crystal; symmetry; functional; spin polarisation of a current along its best direction [%]; largest altermagnetic splitting [eV]; mean altermagnetic splitting [eV]
VBr3; P-1; r2SCAN+U; 0.0; 0.00; 0.000